Computed values

P substituting for Si at the Σ3 (112)[1-10] symmetric tilt grain boundary in fluorite CoSi2, one solute atom per 1.04 nm² by r2SCAN meta-GGA (remark: not checked against measurements) -> segregation energy at the most stable site, relative to a substitutional site in bulk CoSi2 (negative = favorable segregation) -0.02 eV
Ti replacing Si at the coincidence-lattice interface between Si-terminated CoSi2(111) and Ta-terminated TaN(0001) in the WC structure, one solute atom per 0.86 nm², with TaN strained -2.2% and -2.2% to fit a 7:12 surface-cell match at 10.9° rotation by r2SCAN meta-GGA (remark: not checked against measurements; an idealized interface, with no sites tried inside the TaN) -> segregation energy at the most stable site, relative to a substitutional site in bulk CoSi2 (negative = favorable segregation) -0.58 eV
S substituting for Co at the coincidence interface of Si-terminated CoSi2(111) with β-Si3N4(0001), one solute atom per 0.49 nm², with Si3N4 strained -1.2% and -1.2% to fit a 4:1 surface-cell match at 0° rotation by RPBE (remark: not checked against measurements; an idealized interface, with no sites tried inside the Si3N4) -> segregation energy at the most stable site, relative to a substitutional site in bulk CoSi2 (negative = favorable segregation) -0.70 eV